First-principles data

According to DFT-PBE, Hf3TiN4 (Imm2) has a density of states within about 0.2 eV of the Fermi level of 0.275 states/eV per atom.
According to DFT-r2SCAN, CsAuSe (Cmcm) (+2.25% (001) biaxial strain) has a hole mass (harmonic mean over directions) of 0.894 m_e, an energy relative to the unstrained cell of 2.807 meV/atom and a mean in-plane stress, positive in tension of 0.544 GPa.
According to optB88-vdW, TaWSSe3 (P3m1) has a theoretical band gap of 0.0 eV.
At the DFT-PBE level, ferroelectric LiNbO3 (R3c) (-0.5% uniaxial strain along [1-100]) shows a hole mass (harmonic mean over directions) of 1.931 m_e, an energy relative to the unstrained cell of 0.181 meV/atom and a uniaxial stress, positive in tension of -0.773 GPa.
At the SevenNet-l3i5 (machine-learned potential) level, α-PbO2-type GeO2 (Pbcn) shows a formation energy of -1.6 eV/atom. Measurements on GeO2 (quartz type, P3121) find a formation enthalpy of -131.7 kcal/mol.
At the r2SCAN+rVV10 level, WMoNbO9 (P4mm) (remark: doubtful: it includes the strain energy of another functional's geometry) shows a formation energy of -2.1 eV/atom.
At the DFT (LDA) level, MnVAs2 (P-3m1) (constrained to the MnVSb2 lattice) shows a magnetic moment of 1.2 μB/atom.
At the PET-OMat-S+D3(BJ) (machine-learned potential) level, a sheet of SnSiS2Se2 (+1.2% biaxial strain in its plane) shows an energy relative to the unstrained cell of 3.247 meV/atom and a mean in-plane stress, positive in tension of 1.145 N/m.
According to Stillinger-Weber (force field), Cd4ZnHgTe6 (Pm) (+1.5% uniaxial strain along [010]) has an energy relative to the unstrained cell of 1.231 meV/atom and a uniaxial stress, positive in tension of 0.821 GPa.
According to DFT-PBE, ScBi2FeO6 (R3) (+2% (0001) biaxial strain) has a strain normal to the (0001) plane of -0.990 %.
At the PBE+D3(BJ) level, GaAl2B3N6 (Amm2) (1 GPa) shows a volume of 11 Å³/atom.
At the DFT-PBEsol level, HfZrGe2O8 (Pm) shows a formation energy of -2.6 eV/atom.
At the PET-OMAD-S (machine-learned potential) level, Sn3Ge3Si2 (Pmm2) (-1% strain applied along the [010] axis) shows an energy relative to the unstrained cell of 0.628 meV/atom and a uniaxial stress, positive in tension of -0.774 GPa.
At the PET-OMAD-S (machine-learned potential) level, Ca2ZnAs2 (I4/mmm) (remark: doubtful: the cell is unstable against strain in DFT) shows an elastic constant C44 of 1.62 GPa and a Poisson's ratio (Hill average) of 0.354.
According to DFT-HSE06, K3Na3Cu6As4 (Cm) has a theoretical band gap of 1.5 eV.
At the DFT-PBE level, V10Ga3Sn3 (P-62m) shows a lattice constant a of 7.596 Å and a lattice constant c of 5.054 Å.